Within r2SCAN meta-GGA, the thulium ruthenium silicide TmRu2Si2 [I4/mmm, tetragonal] is found to have a shear modulus of 85 GPa and a Young's modulus of 219 GPa.
Within BEEF-vdW, on RPBE's structures, the (110) surface of TiW3 intermetallic [Fm-3m, cubic] is found to have an adsorption energy of H by BEEF-vdW of -0.81 eV.
Within r2SCAN meta-GGA, the tantalum niobium carbide TaNb4C4 [I4/m, tetragonal] (remark: with spin-orbit coupling) is found to have an energy above competing phases of 41 meV/atom.
Neutral V_Ga in yttrium gallium selenide Y2GaSe [Cmcm, orthorhombic] (Ga-rich) was studied in r2SCAN meta-GGA, where its formation energy equals 2.64 eV.
Within r2SCANh, the magnesium mercury zinc selenide MgHgZn2Se4 [I-42m, tetragonal] is found to have a volume of 25.1 Å³ per atom.
Within r2SCAN+rVV10, the (01-18) surface of yttrium nitride Y3N2 [R-3m, rhombohedral] is found to have a work function of 2.41 eV.
The (010) surface of barium aluminum silicide Ba3Al2Si2 [Immm, orthorhombic] (slab: large) was studied in BEEF-vdW, on RPBE's structures, where its adsorption energy of S by BEEF-vdW equals -3.11 eV.
Sc4TlAl intermetallic [P-6m2, hexagonal] was studied in DFT (PBEsol), where its shear modulus equals 42 GPa and its Young's modulus equals 107 GPa.
The (110) surface of Hg2GeSiP4 [I-4, tetragonal] was studied in r2SCAN meta-GGA, where its surface energy equals 0.83 J/m².
Within r2SCAN meta-GGA, Au8Ga [I4/mmm] is found to have a density of 17.48 g/cm³, an energy above competing phases of 36 meV/atom, a cohesive energy of 3.34 eV/atom and a states at Fermi level of 0.28 per eV per atom.
Within r2SCAN+rVV10, Ag2SnSe2S [Cmc2_1, orthorhombic] is found to have a bulk modulus of 48 GPa.
Lu(SeO3)F [P2_1/m, monoclinic] was studied in HSE06 hybrid DFT, where its magnetic moment equals 0.00 μB per atom.